According to r2SCAN+rVV10, Br6Na2Ru (space group R-3) has a lowest optical phonon at the zone centre (negative if imaginary) of -178.9 cm⁻¹.